r²SCAN with half a core hole run on InGaZnO₄ (amorphous, low density, 4.75 g/cm³), O atom (neighbours Ga at 1.99 Å (which has 5 O), Ga at 2.00 Å (5 O), In at 2.22 Å (5 O), In at 2.27 Å (6 O)), melt-quench model no. 5, without defects, 1 eV smearing, energy calibration from the experimental ZnO peak position (remark: not checked against measurements; a learned potential made the glass) finished: peak cross-section of the O K-edge absorption (1st of 3 peaks) = 1.11 Mb, peak cross-section of the O K-edge absorption (2nd of 3 peaks) = 0.92 Mb, peak cross-section of the O K-edge absorption (3rd of 3 peaks) = 1.10 Mb